First-principles data

Compound & Case & Theory & Remark & ²⁹Si isotropic hf coupling (A$_{xx}$ + A$_{yy}$ + A$_{zz}$)/3 [MHz] & Anisotropic part b of the silicon-29 hyperfine interaction (where A∥ = a + 2b) [MHz] \\
\hline
c-Si & $\mathrm{Ga_{Si}}$–$\mathrm{V_{Si}}$ complex, charge -1, spin 1, about C3v symmetry, nucleus: Si with 4 Si at 2.35 to 2.37 Å, 2.37 Å from the atom with the most spin, mean of 6 alike & HSE06 & the isotropic part lacks core polarization & -8.83 & -2.20 \\